Q: What does GGA-PBEsol give for the tetragonal PtNiSi$_2$(110) surface (P4mm, tetragonal) (6.9 Å thick)?
A: The mean nearest-neighbour (NN) spacing is 2.352 Å, the slab thickness between the outermost nuclei is 4.725 Å and the minimum interatomic distance is 2.303 Å.

Q: What does PBE+D3(BJ) give for a two-dimensional structure of monoclinic ordered MoS$_{0.75}$Te$_{1.25}$ (Pm, monoclinic) (1-layer-thick film)?
A: The electronic DOS in a window of about ±0.2 eV centered on the Fermi energy is 0.344 states/eV per atom.

Q: What does r²SCAN give for the tetragonal Ta$_2$V$_3$CN$_4$(110) surface (I4/mmm, tetragonal) (6.3 Å thick)?
A: The electronic DOS in a window of about ±0.2 eV centered on the Fermi energy is 0.619 states/eV per atom.

Task: estimate the rVV10 result for rhombohedral GeSb$_2$Se$_2$Te$_2$ (R3m, rhombohedral).
Answer: directionally averaged hole effective mass (harmonic mean) 0.173 m_0, G$_{Hill}$ 22.00 GPa, modulus of elasticity (Hill average) 55.45 GPa, C11 77.60 GPa and C12 23.56 GPa